First-principles data

formula & symmetry & functional & result \\
\hline
pyrochlore V$_{2}$Dy$_{2}$O$_{7}$ & - & r2SCAN+U & total magnetization excluding 4f moments 2 μB per formula unit; non-4f contribution to the magnetisation 0.19 T \\
Pr2Mn3Cu9As7 & P-6 & r2SCAN & total magnetization excluding 4f moments 4.84 μB per formula unit; non-4f contribution to the magnetisation 0.17 T; P(E$_{F}$) in % without 4f magnetic moments -6 \\
MoPaErO$_{6}$ & P4$_{2}$nm & r2SCAN & total magnetization excluding 4f moments 2 μB per formula unit; non-4f contribution to the magnetisation 0.19 T \\
SmCoAsO & P4/nmm & r2SCAN & total magnetization excluding 4f moments 0.57 μB per formula unit; non-4f contribution to the magnetisation 0.10 T; P(E$_{F}$) in % without 4f magnetic moments 35 \\